formula & symmetry & system & method & remark & result \\
\hline
rutile TiO$_2$ & - & W$_\text{Ti}$ center, overall spin moment 1 μB when the defect charge is +1, 2 μB when it is 0 & DD-r2SCAN & depends on the cell's size; such values missed their lab check & vertical optical ionization energy, electron to the conduction band, initial charge state 0 1.17 eV \\
monoclinic Ga$_2$O$_3$ & - & (V$_\text{Ga}$–N$_\text{O}$) defect complex, 4 O around the Ga site (mean 1.84 Å) and 3 Ga around the O site (mean 1.87 Å), M = 1 μ_B for charge -1, 0 μ_B for charge -2, charge -1 in its metastable form & r²SCAN & one charge is never the lowest (negative U); the host also self-traps holes; such energies were too low in their lab check & Franck-Condon photoionization energy for hole release from charge -1 3.01 eV \\
α-Al2O3 & R-3c & Si on Al's site, net spin 0 μB at charge +1 and 1 μB at charge 0 & DD-r2SCAN & one charge is never the lowest (negative U); such values missed their lab check & vertical optical ionization energy, electron to the conduction band, initial charge state 0 4.60 eV; E$_{em}$ for hole capture at q = 0 (vertical, if radiative) 5.55 eV \\
monoclinic ZrO2 & P21/c & Tc on Zr's site, net spin 2 μB at charge -3 and 1 μB at charge -4, in a metastable form at charge -3 & HSE & one charge is never the lowest (negative U); such energies were too low in their lab check & vertical optical ionization energy, electron to the conduction band, initial charge state -4 1.95 eV \\
HfZrO4 & Pc & Sc on Hf's site next to a vacancy of O, on the O site with 2 Hf + 2 Zr neighbours at a mean 2.19 Å, net spin 0 μB at charge -1 and 1 μB at charge -2 & r²SCAN & the pair isn't bound at some charges; such energies were too low in their lab check & vertical optical ionization energy, electron to the conduction band, initial charge state -2 0.74 eV \\
hexagonal La$_2$O$_3$ & #164 & Co$_\text{La}$ center, overall spin moment 5 μB when the defect charge is +3, 6 μB when it is +2 & DD-r2SCAN & the same atoms are lower as another defect; may be a broken-symmetry spin state; the spin is unsure; the host also self-traps holes; such values missed their lab check & Franck-Condon photoionization energy for hole release from charge +3 2.24 eV \\
monoclinic HfO2 & P21/c & Ba on Hf's site next to F on O's site, on the O site with 3 Hf neighbours at a mean 2.08 Å, net spin 0 μB at charge +1 and 1 μB at charge 0 & HISS & a lower electronic state was found; one charge is never the lowest (negative U); the host also self-traps holes; such values missed their lab check & Franck-Condon photoionization energy for hole release from charge +1 6.47 eV \\